(0001)-oriented β-Si3N4 covered by NH2 and NH species at respective areal densities of 6.0 and 6.0 per nm², etch step (*N)2SiF2 + HCl(g) + H2O(g) → (*N)SiClF2 + *NH + H2O(g) (HCl breaking the Si-N back bond, with H2O as the proton's relay; once the site has reacted with 1 HF; the site also has a dative bond to *NH2), simulation box with 1.50 nm² in-plane area | r2SCAN+rVV10 | pre-reaction highest occupied energy level of the slab with respect to vacuum: -4.59 eV | slab LUMO energy vs. vacuum before the reaction step: -0.72 eV | vacuum-aligned highest occupied level of the product slab, free of gaseous products: -5.19 eV | position of the slab's lowest empty electronic level after the step and loss of any gaseous product (vacuum level set to zero): -0.98 eV
slab of Si0.5Ge0.5(100) with OH and H bonded to the Si and Ge atoms of each dimer, respectively, on alternating sides of the row, etch step (*Ge)2(*GeH)Si(OH) + H2O(g) + H2O(g) → (*Ge)2Si(OH)2 + *GeH2 + H2O(g) (H2O breaking the Si-Ge dimer bond, with a second H2O as the proton's relay), central Si with r(Si–O) = 1.66 Å and r(Si–Ge) = 2.39, 2.39, 2.46 Å before reaction, scissile bond 2.46 Å, A_cell = 1.22 nm² | r2SCAN+rVV10 (remark: its k-points omit Γ, so the gap may be too wide; one random arrangement of the alloy) | pre-reaction highest occupied energy level of the slab with respect to vacuum: -4.72 eV | slab LUMO energy vs. vacuum before the reaction step: -3.23 eV | vacuum-aligned highest occupied level of the product slab, free of gaseous products: -4.91 eV
(101) surface of α-cristobalite SiO2 with 4.9 Q³ silanols per nm², reaction O-SiH(NMe2)2* + NH3 → O-Si(NH2)(NMe2)2* + H2 (co-reactant's ligand exchange; following O-H* + SiH(NMe2)3 → O-SiH(NMe2)2* + HNMe2; the grafted Si is bonded to one O of the surface), simulation box cross-sectional area: 1.63 nm2 | r2SCAN+rVV10 | vacuum-aligned highest occupied eigenvalue of the slab in the final state without any gas-phase product: -5.25 eV | slab ε_LUMO referenced to the vacuum level (after the step, any evolved gas removed): -0.83 eV | Δμz per cell (z outward, surface after the step minus surface before, any gaseous product removed): 0.22 e Å
hydrogen-passivated Ge(100)-2×1 surface with one hydrogen atom on each dimer atom, etch step (*Ge)GeF3 + HF(g) + NH3(g) → *GeH + GeF4(g) + NH3(g) (HF breaking the last Ge-Ge back bond, with NH3 as the proton's relay; once the site has reacted with 2 HF), simulation box with 1.28 nm² in-plane area | r2SCAN+rVV10 (remark: its k-points omit Γ, so the gap may be too wide; may include the relief of strain in an etched pit) | vacuum-aligned highest occupied level of the product slab, free of gaseous products: -4.94 eV | position of the slab's lowest empty electronic level after the step and loss of any gaseous product (vacuum level set to zero): -3.44 eV
H-covered Si(111) with one adatom bound to each topmost Si, etch step (*Si)SiBr3 + HBr(g) → *SiH + SiBr4(g) (HBr breaking the last Si-Si back bond; once the site has reacted with 2 HBr), simulation box with 1.15 nm² in-plane area | r2SCAN+rVV10 (remark: its k-points omit Γ, so the gap may be too wide; may include the relief of strain in an etched pit) | vacuum-aligned highest occupied level of the product slab, free of gaseous products: -5.07 eV | position of the slab's lowest empty electronic level after the step and loss of any gaseous product (vacuum level set to zero): -3.58 eV
hydroxylated α-Al2O3(0001) (15.3 bridging OH nm⁻²), reaction O-H* + (O)2SiH2* → (O)3SiH* + H2 (later ligand exchange; following O-H* + SiH2Cl2 → O-SiH2Cl* + HCl and then O-H* + O-SiH2Cl* → (O)2SiH2* + HCl; the grafted Si is bonded to two O of the surface), simulation box cross-sectional area: 1.37 nm2 | r2SCAN+rVV10 | vacuum-aligned highest occupied eigenvalue of the slab in the final state without any gas-phase product: -6.12 eV | slab ε_LUMO referenced to the vacuum level (after the step, any evolved gas removed): -0.72 eV | Δμz per cell (z outward, surface after the step minus surface before, any gaseous product removed): -0.15 e Å
(10-10) surface of AlN, otherwise clean, reaction C2H5* + H* → C2H6(g) (recombinative desorption) at two top atoms that face each other across a trough (Al-C2H5 and N-H), simulation box cross-sectional area: 1.23 nm2 | r2SCAN+rVV10 (remark: its k-points omit Γ, so the gap may be too wide) | vacuum-aligned highest occupied eigenvalue of the slab in the final state without any gas-phase product: -5.84 eV | slab ε_LUMO referenced to the vacuum level (after the step, any evolved gas removed): -2.42 eV
fluorinated monoclinic ZrO2(001), with 7.5 bridging F per nm², etch step HBr(g) → Br (on 1 Zr) + H (on 1 O) (HBr splitting its H-Br bond, starting over Zr and O), simulation box with 1.07 nm² in-plane area | r2SCAN+rVV10 | pre-reaction highest occupied energy level of the slab with respect to vacuum: -8.13 eV | slab LUMO energy vs. vacuum before the reaction step: -3.71 eV | out-of-plane dipole change per cell with the reaction products still adsorbed (relative to the surface before reaction, positive outwards): -0.20 e Å